Computed values

## cubic IrAgCs₂Cl₆ (Fm-3m, no. 225)
r2SCAN+rVV10 results
magnetic moment per atom: 0.00 Bohr magnetons per atom

## LiYTiO4 (P4/nmm)
r2SCAN results
mass density: 4.31 g cm⁻³
cohesive energy of the solid: 6.43 eV atom⁻¹